Calculated properties

(100) SrPd2Ge2 surface (space group I4/mmm, No. 139), d_slab = 4.4 Å by DFT-r2SCAN -> work function 3.7 eV
(110) LaAg2 surface (space group Imma, No. 74), d_slab = 8.0 Å by r2SCAN+SOC -> work function 3.3 eV
copper antimony disulfide (CuSbS2) (space group Pmn21, No. 31), (100) surface, d_slab = 7.7 Å by DFT-PBEsol -> work function 4.5 eV; vs measured: CuSbS2 (Pnma): work function = 4.73 eV (thermally treated, after in vacuo surface cleaning, residual Na and oxide, XPS)
aluminum (Al), thin film exposing the (311) face, ca. 11 Å thick, outermost aluminum exchanged for indium by RPBE (remark: doubtful) -> work function 3.6 eV
HfTaSe4 (space group P2/m, No. 10), two-dimensional structure, 1L nanosheet by optB86b-vdW -> work function 5.0 eV
(010) PbSi2Ge3 surface (space group Imm2, No. 44), d_slab = 6.1 Å by DFT-r2SCAN -> work function 5.0 eV
(100) ScNi2Si2 surface (space group I4/mmm, No. 139), d_slab = 7.6 Å by DFT-PBEsol -> work function 4.5 eV
CoAgAl2 (space group P4/mmm), (110) surface, 6.0 Å film by DFT (LDA) -> work function 5.0 eV
(100) CeRuPO surface (space group P4/nmm, No. 129), d_slab = 6.0 Å by DFT-PBEsol -> work function 3.8 eV
carbon (C), two-dimensional structure by DFT-PBE -> work function 4.2 eV
L10 TiGa (space group P4/mmm), (110) surface, 21.6 Å film by DFT-PBEsol -> work function 4.1 eV
hcp Ni (space group P63/mmc), (0001) surface, 10.2 Å film by DFT-PBE -> work function 5.1 eV; vs measured: Ni (Fm-3m): work function = 5.04 eV
(11-20) ZrRuN2 surface (space group R-3m, No. 166), d_slab = 6.6 Å by DFT-PBEsol -> work function 3.9 eV
WTiTe4, two-dimensional structure by DFT-PBEsol -> work function 4.9 eV
BaNi2As2 (space group C2/m), (001) surface, 3.9 Å film by DFT-PBEsol -> work function 4.4 eV
(111) body-centered cubic niobium surface, d_slab = 6.6 Å by DFT-PBEsol -> work function 3.7 eV; vs measured: work function = 4.37 eV (single crystal, (111) face, recommended from several methods)
SbGaSe2Te (space group R3m, No. 160), two-dimensional structure, thickness of 3 layers by PBE+D3(BJ) (remark: doubtful) -> work function 4.2 eV
Nb2STe3, two-dimensional structure by DFT-PBEsol (remark: doubtful) -> work function 5.0 eV
alpha-silver(II) fluoride, two-dimensional structure, thickness of 2 layers by r2SCAN+D3(BJ) -> work function 7.0 eV
PbBi2Te4 (space group R3m, No. 160), two-dimensional structure, thickness of 2 layers by DFT (LDA) (remark: doubtful) -> work function 5.7 eV
(110) NbRuSb half-Heusler surface, d_slab = 6.6 Å by revPBE -> work function 3.8 eV
(110) CdIn surface (space group P4/nmm, No. 129), d_slab = 4.5 Å by PBE+D3 -> work function 4.1 eV
(110) MgAg2La surface (space group Fm-3m, No. 225), d_slab = 10.1 Å by r2SCAN+D4 -> work function 2.6 eV
(100) Fe3NiP2 surface (space group Pmn21, No. 31), d_slab = 7.0 Å by DFT-r2SCAN (remark: doubtful) -> work function 4.7 eV
(100) Mn2AlAs surface (space group P21, No. 4), d_slab = 4.7 Å by DFT-r2SCAN -> work function 4.2 eV
TiP-type HfAs (space group P63/mmc), (11-20) surface, 9.4 Å film by DFT-PBEsol -> work function 4.0 eV
HfTe3, sheet by DFT-PBE -> work function 5.0 eV
(100) C11b Cr2Al surface, d_slab = 4.4 Å by DFT-r2SCAN (remark: doubtful) -> work function 4.0 eV
(10-10) NiAs-type nickel antimonide surface, d_slab = 6.9 Å by DFT (LDA) -> work function 4.8 eV
(001) bcc iron surface, d_slab = 5.6 Å by AM05 -> work function 3.6 eV; vs measured: work function = 4.4 eV ((001) face, approximate value)
(100) Co4Pt2Ni surface (space group C2/m, No. 12), d_slab = 8.5 Å by DFT-PBEsol -> work function 5.0 eV
WGe2 (space group I4/mmm), (100) surface, 8.3 Å film by DFT-r2SCAN -> work function 4.8 eV